Simulation summary

r²SCAN predicts that monoclinic GeSi2C3 [Cm, #8] has a lattice parameter a of 10.47 Å, a lattice parameter b of 3.137 Å and a lattice parameter c of 4.576 Å.

HSE06 predicts that tetragonal Sr4GeS5 [I4, #79] has a lattice parameter a of 9.401 Å and a lattice parameter c of 5.999 Å.

r²SCAN predicts that a chlorine substitutional on sulfur (site 3 of 4) in triclinic Cd5HgS4Te2 [P1, #1] (1 in every 16 substituted) has a lattice parameter a of 4.355 Å, a lattice parameter b of 7.506 Å, a lattice parameter c of 11.46 Å, a mean dopant–neighbour distance over the 4 closest atoms of 2.867 Å and an atomic volume change ΔΩ/Ω0 of 1.430 %.

PBEsol predicts that cubic TiCrIrZn [F-43m, #216] has a lattice parameter a of 6.039 Å, a ρ_calc of 10.78 g/cm^3, a mean nearest-neighbour (NN) spacing of 2.615 Å and a min. internuclear distance of 2.615 Å.